First-principles data

At the harmonic transition-state theory on rev-vdW-DF2 level, the reaction Ru(cod)(CO)3* → Ru(cod)(CO)2* + CO* on Ru(0001) precovered with 10.1 H per nm² (1.59 nm² cell, cod: 1,5-cyclooctadiene) (remark: this method missed its lab check on clean surfaces' barriers; the search may have missed a lower arrangement of the layer; may be too fast, as any rise to the separated fragments isn't counted) shows a log10 of the reactive sticking coefficient at 300 °C, neglecting site blocking by the layer of 0.0.

According to harmonic transition-state theory on optB88-vdW//rev-vdW-DF2, the reaction N2H4* → 2 NH2* on Mo(110) precovered with 2.7 N(CH3)2 per nm² (1.12 nm² cell) (remark: the same calculation in rev-vdW-DF2 missed its lab check on clean surfaces' barriers; any barrier to entering the layer is left out) has a log10 of the reactive sticking coefficient at 300 °C, neglecting site blocking by the layer of 0.0.

According to harmonic transition-state theory on RPBE//rev-vdW-DF2, Rh(acac)(CO)2(ads) → Rh(CH3C(O)CHC(CH2)O)(CO)2(ads) + H(ads) on Rh(211) at a preadsorbed O coverage of 7.9 nm⁻² (1.78 nm² cell, acac: acetylacetonate) (remark: the layer rearranges into a higher form than its reference, and a lower one may exist; may be too fast, as any rise to the separated fragments isn't counted) has a log10 of the reactive sticking coefficient at 300 °C, neglecting site blocking by the layer of -24.2.

According to harmonic transition-state theory on r2SCAN+rVV10//rev-vdW-DF2, the reaction Ir(hfac)(CO)2* → Ir(CO)2* + hfac* on Ir(111) precovered with 11.2 Al per nm² (1.61 nm² cell, hfac: hexafluoroacetylacetonate) (remark: the same calculation in rev-vdW-DF2 missed its lab check on clean surfaces' barriers; the surface itself rearranges; the search may have missed a lower arrangement of the layer; the saddle is mainly another motion than the bond's breaking; may be too fast, as any rise to the separated fragments isn't counted; further bonds break past the saddle) has a log₁₀ of the surface reaction probability per collision from the gas phase at 300 °C of 0.0.